Computed values

Crystal & Symmetry & Theory & Remark & E$_{mix}$ (ref. In$_{4}$As$_{3}$Sb and In$_{4}$N$_{3}$Sb, both Pmm2) [meV atom⁻¹] \\
\hline
In4As2NSb & Pm & PET-MAD-S 1.6 (machine-learned potential) & doubtful: the cell and its end members may not have kept one structure & 68.69 \\